Calculated properties

C$_{24}$H$_{26}$N$_4$O$_6$S$_2$ (space group P-1) was studied in r2SCAN+rVV10 shifted to the HSE06 gap, where its refractive index at 589 nm (at 44° from c) equals 1.57, its refractive index at 589 nm (at 24° from a) equals 1.93 and its refractive index at 589 nm (at 24° from b) equals 2.56.
RbSc5Te8 (space group C2/m) was studied in r2SCAN+rVV10 shifted to the HSE06 gap, where its refractive index at 589 nm (at 7° from c) equals 3.72, its refractive index at 589 nm (along b) equals 4.09 and its refractive index at 589 nm (nearly perpendicular to the bc plane) equals 4.21.
OsFe$_2$Br$_8$ (space group C2/m) was studied in r2SCAN+U+rVV10 shifted to the HSE06 gap, where its refractive index at 589 nm (along b) equals 2.33, its refractive index at 589 nm (nearly perpendicular to the ab plane) equals 2.66 and its refractive index at 589 nm (at 8° from a) equals 2.88.
C$_{13}$H$_{15}$ClN$_2$O$_6$ (space group P2$_1$) was studied in r2SCAN+rVV10 shifted to the HSE06 gap, where its refractive index at 589 nm (along b) equals 1.72, its refractive index at 589 nm (at 32° from a) equals 1.78 and its refractive index at 589 nm (at 34° from c) equals 1.90.
K3LiBe2H8 (space group P-3m1) was studied in r2SCAN shifted to the HSE06 gap, where its refractive index at 589 nm (across c) equals 1.69 and its refractive index at 589 nm (along c) equals 1.67.
C$_{16}$H$_{12}$N$_2$O (space group P1) was studied in r2SCAN+rVV10 shifted to the HSE06 gap, where its refractive index at 589 nm (at 56° from a) equals 1.71, its refractive index at 589 nm (at 25° from b) equals 1.77 and its refractive index at 589 nm (at 26° from c) equals 2.00.
C24H44Cu2O10 (space group P-1) was studied in r2SCAN+rVV10 shifted to the HSE06 gap, where its refractive index at 589 nm (at 38° from b) equals 1.53, its refractive index at 589 nm (at 39° from c) equals 1.55 and its refractive index at 589 nm (at 18° from a) equals 1.56.
Within r2SCAN shifted to the HSE06 gap, Li3Cu3MnO8 (space group R-3m) is found to have a refractive index at 589 nm (across c) of 2.90 and a refractive index at 589 nm (along c) of 2.46.